transition-state theory on optB88-vdW//r2SCAN+rVV10 predicts that the reaction [C4H9S]* + Si(OH)(OtBu)3 → OH* + [C4H9S]Si(OtBu)3 (Si(OH)(OtBu)3 = tris(tert-butoxy)(hydroxy)silane) at a full inhibitor layer of butanethiol (bound by BuSH → C4H9S* + ½ H2; 5.7 per nm²) on Ru(0001) (clean surface) (1.57 nm² surface unit cell, gas-phase pressure of 10 Pa) (remark: not checked against measurements; a surface atom is drawn up, over an unknown barrier; an inhibitor lifts off the surface, over an unknown barrier; from a constrained structure, not a true saddle; its electronic state is in doubt; with estimated vibrations) has a log k (base 10, k in s⁻¹) for the surface reaction from the adsorbed state at 250 °C of -61.0.